{"formula": "BaAgSb", "case": "(100) slab, about 7 Å thick (on the ordered crystal's own axes)", "xc": "HSE06 hybrid DFT", "work function [eV]": 3.34}
{"formula": "HfCoSi", "sg": "Pnma, orthorhombic", "case": "(010) surface plane, 3.8 Å film", "xc": "r2SCAN+rVV10", "work function [eV]": 4.29}
{"formula": "TaNb₆Co₆", "sg": "R3̄m, rhombohedral", "case": "(101̄1) surface plane, 12.6 Å film", "xc": "HSE06 hybrid DFT", "work function [eV]": 4.16}
{"formula": "TaVGe", "sg": "Pnma, orthorhombic", "case": "(010) surface plane, 3.4 Å film", "xc": "DFT (PBEsol)", "work function [eV]": 4.15}
{"formula": "TiCo₃", "case": "(0001) slab, about 8 Å thick, with Pt for the outermost Ti", "xc": "PBEsol+SOC", "remark": "doubtful", "work function [eV]": 5.13}
{"formula": "Ag₄In₅", "case": "(100) slab, about 10 Å thick, with Sn for the outermost In", "xc": "TM", "work function [eV]": 4.14}
{"formula": "Ba₂SrSn₂Sb₄", "sg": "C2/m, monoclinic", "case": "(010) surface plane, 8.0 Å film", "xc": "DFT (PBEsol)", "work function [eV]": 3.43}
{"formula": "CaYAuAg", "sg": "F-43m", "case": "(110) surface, 5.0 Å film", "xc": "vdW-DF-C09", "work function [eV]": 2.32}